DFT results

## BaCaSn2 (Cmcm)
a search for other structures (r²SCAN, from learned potentials' guesses) results
energy of the lowest-lying other polymorph found by crystal structure prediction with respect to the given structure: -14 meV per atom